Computed values

Hg2SSe (space group P3m1), neutral Hg(Se), under -3% of biaxial strain in the (0001) plane, 36-atom cell / DFT (PBE) / mean outward displacement of first-shell atoms from the defect site: 0.174 Å / largest displacement of a host atom: 0.323 Å